Computed values

According to PET-OMAD-S+D3(BJ) (machine-learned potential), t-LaNbO4(001) (11.5 Å thick film) has an E_surf of 0.7 J m-2.

At the DFT (LDA) level, pyrite PdSe2(001) (9.5 Å thick film) (remark: doubtful: it includes the strain energy of another functional's geometry) shows an E_surf of 0.5 J m-2.

At the MACE-MPA-0+D3(BJ) (machine-learned potential) level, the (100) surface of BiSi2NbO8 (I-4m2) (3.4 Å film) shows an E_surf of 0.9 J m-2.

At the DFT-PBE level, GeSiO4(001) (P21/c) (4.7 Å thick film) (remark: doubtful) shows an E_surf of 0.7 J m-2.